DFT results

According to GGA-PBEsol, an ultrathin sheet of VSe<sub>2</sub> (+2% equibiaxial in-plane strain) has a magnetization M of 0.3 μB per atom. According to PET-OMAD-S (machine-learned potential), TiTaSiGe in #47 (uniaxial [100] strain of +2%, laterally clamped) has a ΔE vs. the undeformed cell of 4.601 meV/atom and a uniaxial tensile stress (negative in compression) of 4.312 GPa. According to DFT-LDA, Ba<sub>3</sub>ZrHf<sub>2</sub>O<sub>9</sub> in #123 (ε_[001] = +1.5%, uniaxial) has an atomic volume of 14 A^3/atom. At the PET-OMat-S (machine-learned potential) level, BaBi<sub>2</sub> in #63 (remark: without LO-TO splitting) shows a top zone-centre optical mode of 105 cm^-1. At the GGA-PBEsol level, InGa<sub>2</sub>Al<sub>3</sub>As<sub>6</sub> in #8 (with the lattice vectors of InGa<sub>2</sub>Al<sub>3</sub>P<sub>6</sub>) shows a mean NN distance of 2.374 Å and an average distance from the As site to its 4 nearest neighbors of 2.395 Å. According to r²SCAN, Co<sub>3</sub>NiSi<sub>4</sub> in #146 (remark: doubtful: it includes the strain energy of another functional's geometry) has a formation energy of -0.5 eV atom⁻¹. At the PET-OMat-S (machine-learned potential) level, Ba2InAsO6 in P4/mmm (remark: without LO-TO splitting) shows a top zone-centre optical mode of 691 cm^-1. At the HSEsol level, Zr<sub>2</sub>SiN<sub>4</sub> in #227 shows a calculated bandgap of 0.0 eV. According to GGA-PBE, NiZnSn<sub>2</sub> in #164 (external pressure of 5 GPa) has a calculated bandgap of 0.0 eV. According to LAK, ScGaSnO5 in P2/m has an electron band mass of 0.38 m_0. At the GGA-PBE level, ordered Ba<sub>0.75</sub>Sr<sub>0.25</sub>O in #221 (ε_[001] = +4.5%, uniaxial) shows an electron band mass of 0.52 m_0. At the revPBE level, Mn3Pt in P63/mmc (+4.5% uniaxial strain along [1-100], other dimensions held) shows a density of states at the Fermi energy of 0.501 states/eV per atom. At the MACE-MPA-0 (machine-learned potential) level, TaRuO<sub>4</sub> in #14 (ε_[001] = +1.2%, uniaxial) shows an atomic volume of 11 A^3/atom. At the r²SCAN level, CdMn<sub>2</sub>O<sub>4</sub> in #88 (remark: not the ground state) shows a magnetization M of 1.1 μB per atom. According to PET-OMat-S (machine-learned potential), Sc<sub>2</sub>Ge<sub>2</sub>Se<sub>2</sub>S<sub>3</sub> in #156 (remark: doubtful: it includes the strain energy of another functional's geometry) has a formation energy of -1.0 eV atom⁻¹. At the GGA-PBEsol level, ordered GaP<sub>0.4</sub>As<sub>0.6</sub> in #160 (-4.5% biaxial (0001) strain at constant perpendicular cell length) shows a mean NN distance of 2.330 Å, a d<sub>min</sub>(As–first shell) of 2.351 Å and a maximum distance from As to its first-shell neighbors of 2.400 Å. At the HSE level, ZnIn<sub>2</sub>SnO<sub>6</sub> in #187 (external pressure of 15 GPa) shows a calculated minimum direct energy gap of 0.374 eV. At the GGA-PBE level, Si2CO6 in C2 (+2% uniaxial strain along [010], other dimensions held) shows an electron band mass of 0.54 m_0. At the GW (G0W0 from PBE) level, PbSe in Cmcm shows a calculated bandgap of 1.1 eV. Measurements on PbSe (NaCl type, Fm-3m) find a band gap of 0.26 eV (at L). At the PET-MAD-S 1.6 (machine-learned potential) level, SnZrO<sub>3</sub> in #221 (external pressure of 5 GPa) shows a Hill-averaged shear modulus G<sub>H</sub> of 82.31 GPa, a Young's modulus E in the Hill approximation of 215.2 GPa, an elastic modulus C<sub>11</sub> of 364.6 GPa, an elastic modulus C<sub>12</sub> of 96.35 GPa, an elastic modulus C<sub>44</sub> of 58.70 GPa and a VRH Poisson's ratio of 0.307. At the GGA-PBEsol level, Na2Cu2TeO6 in C2/m (remark: doubtful) shows a m<sub>h</sub>* (harmonic average over directions) of 4.880 m_0. At the GGA-PBEsol level, Ca3AsBr3 in Pm-3m, no. 221 (on the lattice of Ca3AsCl3) (remark: doubtful) shows a static dielectric constant κ of 11. According to PET-OMAD-S (machine-learned potential), zinc blende Si<sub>0.5</sub>Ge<sub>0.5</sub> in #216 (+1.2% (110) biaxial strain) has a softest optical mode frequency at q = 0 (negative if unstable) of 393.4 cm^-1. According to WC, HfWO<sub>4</sub> in #123 (ε_[001] = -1.5%, uniaxial) has a calculated bandgap of 0.0 eV.